DFT results

Task: estimate the r2SCAN+rVV10 result for hexagonal HLuPt (P6<sub>3</sub>/mmc).
Answer: net magnetization 0.00 μB per atom

Task: estimate the r2SCAN+rVV10 result for SnI3 (R-3c).
Answer: net magnetization 0.00 μB per atom

Task: estimate the r2SCAN+U result for orthorhombic Bi<sub>2</sub>O<sub>7</sub>Ti<sub>2</sub> (Ima2).
Answer: net magnetization 0.00 μB per atom

Q: What does r2SCAN+rVV10 give for cubic Pb<sub>2</sub>PoTe (Fd-3m)?
A: The net magnetization is 0.00 μB per atom.